DFT results

When cubic Ba2CaAuO6 (space group Fm-3m) is calculated with DFT (r2SCAN), the optical absorption per unit volume of a small spherical particle in water between 400 and 700 nm is 1.2 μm²/μm³ and the optical absorption per unit volume of a small spherical particle in water between 700 and 1350 nm is 5.2 μm²/μm³.

We ran DFT (r2SCAN) on orthorhombic Y3Ru2Ga9 (space group Immm) and found that its optical absorption per unit volume of a small spherical particle in water between 400 and 700 nm is 11 μm²/μm³ and its optical absorption per unit volume of a small spherical particle in water between 700 and 1350 nm is 3.9 μm²/μm³.

We ran DFT (r2SCAN) on triclinic Mg2In5Ga2 (space group P-1) and found that its optical absorption per unit volume of a small spherical particle in water between 400 and 700 nm is 5.9 μm²/μm³ and its optical absorption per unit volume of a small spherical particle in water between 700 and 1350 nm is 1.6 μm²/μm³.

When SrIr2SnSb (space group P4/nmm) is calculated with DFT (r2SCAN), the optical absorption per unit volume of a small spherical particle in water between 400 and 700 nm is 24 μm²/μm³ and the optical absorption per unit volume of a small spherical particle in water between 700 and 1350 nm is 6.3 μm²/μm³.

We ran DFT (r2SCAN) on hexagonal ScRe2 (space group P6_3/mmc) and found that its optical absorption per unit volume of a small spherical particle in water between 400 and 700 nm is 12 μm²/μm³ and its optical absorption per unit volume of a small spherical particle in water between 700 and 1350 nm is 3.4 μm²/μm³.

We ran DFT (r2SCAN) on orthorhombic HfCuGaAl (space group Pmmm) and found that its optical absorption per unit volume of a small spherical particle in water between 400 and 700 nm is 13 μm²/μm³ and its optical absorption per unit volume of a small spherical particle in water between 700 and 1350 nm is 6.8 μm²/μm³.

When orthorhombic HoAu3 (space group Pmmn) is calculated with DFT (r2SCAN), the optical absorption per unit volume of a small spherical particle in water between 400 and 700 nm is 25 μm²/μm³ and the optical absorption per unit volume of a small spherical particle in water between 700 and 1350 nm is 4.8 μm²/μm³.

When orthorhombic BaMg5Zn2 (space group Immm) is calculated with DFT (r2SCAN), the optical absorption per unit volume of a small spherical particle in water between 400 and 700 nm is 17 μm²/μm³ and the optical absorption per unit volume of a small spherical particle in water between 700 and 1350 nm is 4.3 μm²/μm³.